DFT results

r2SCAN+SOC predicts that V2PdPt (space group P4/mmm) has a magnetic anisotropy constant K of -1.53 MJ/m³ and an E_MCA of -0.27 meV per magnetic atom. r2SCAN+rVV10 predicts that the ZnO(10−10)–Tl(0001) interface (remark: this method failed a lab check: a work of adhesion's change between two substrates) has a θc of 53 deg. r2SCAN predicts that the 193Ir Mössbauer spectrum of V4Rh3Ir2 (space group C2/m) has a quadrupole splitting (QS) at the Ir site of 1.37 mm/s, an electric field gradient (EFG) Vzz at iridium nuclei of 8.13 ×10²¹ V/m² and an asymmetry parameter η of the Ir EFG tensor of 0.76. r2SCAN+SOC gives Cr2RhIr (space group Cmmm, orthorhombic) a magnetic anisotropy constant K of 3.14 MJ/m³ and an E_MCA of 0.53 meV per magnetic atom. r2SCAN+rVV10 shifted to the HSE06 gap predicts that C30H16N4 (space group P-1) has an optical constant n at 589 nm of 2.63. r2SCAN gives Mg2SnSiN4 (space group I-42m, tetragonal) a Kurtz–Perry effective second-harmonic generation coefficient dKP of 0.39 pm/V, a maximum SHG coefficient d for parallel pump and harmonic polarizations of 0.53 pm/V and a Miller's rule coefficient Δ of 0.006 pm/V. r2SCAN gives RbUIrO6 (space group Imma, orthorhombic) an asymmetry parameter η of the Rb EFG tensor of 0.03, an electric field gradient (EFG) Vzz at iridium nuclei of 20.9 ×10²¹ V/m² and an asymmetry parameter η of the Ir EFG tensor of 0.05. r2SCAN gives the 197Au Mössbauer spectrum of GdY2PtAu2In3 (space group Amm2) a quadrupole splitting (QS) at the Au site of 2.88 mm/s, an electric field gradient (EFG) Vzz at gold nuclei of 27.1 ×10²¹ V/m² and an asymmetry parameter η of the Au EFG tensor of 0.01.